First-principles data

With MACE-MPA-0 (machine-learned potential), we obtain for Al substituting for Fe in tetragonal GaFe2Si (#123) (1 out of 16) a substitutional energy of 0.95 eV.